According to r²SCAN+rVV10, a shorted capacitor of polar (Pca21) Hf0.5Zr0.5O2 (111) between Ru(0001) electrodes (6 cation planes thick, ordered alloy, hcp Ru strained to fit the film, abrupt single-domain model, polarization counted from cubic fluorite, with V in place of all the outermost cations and 1/2 O added for each outermost cation at its top interface, polarized away from the top interface, at the interface that the polarization points away from) (remark: not checked against measurements; the film reconstructed here) has an areal density of contacts from the film's O to the electrode's Ru of 11.0 per nm², a shortest length of contacts from the film's O to the electrode's Ru of 1.92 Å, a mean length of contacts from the film's O to the electrode's Ru of 2.01 Å, an areal density of contacts from the film's V to the electrode's Ru of 13.3 per nm², a shortest length of contacts from the film's V to the electrode's Ru of 3.50 Å and a mean length of contacts from the film's V to the electrode's Ru of 3.53 Å.